Simulation summary

Within r2SCAN, monoclinic AcLu3O4Se2 [Cm, #8] is found to have a mean distance from Ac to its 4 nearest neighbours of 2.474 Å and a mean distance from Lu to its 4 nearest neighbours of 2.255 Å.